Crystal  Space group  System  Functional  Remark  Surface energy [J/m2]
double perovskite Ba₂LuSbO₆  -  (311) surface  r²SCAN  may be polar  1.53
YPd₄As₂ (yttrium palladium arsenide)  P4₂/mnm  (211) surface  r²SCAN  -  1.10